r2SCAN run on Pt9ScY2 in P4/mmm, no. 123 finished: computed band gap with spin-orbit coupling = 0.00 eV
r2SCAN+rVV10 run on BiCe6S12 in R-3, no. 148 finished: computed band gap with spin-orbit coupling = 0.00 eV
HSE06 run on PtYAsO in P4/nmm, no. 129 finished: computed band gap with spin-orbit coupling = 0.00 eV
r2SCAN run on AuTi5Sb3 in P63/mcm, no. 193 finished: computed band gap with spin-orbit coupling = 0.00 eV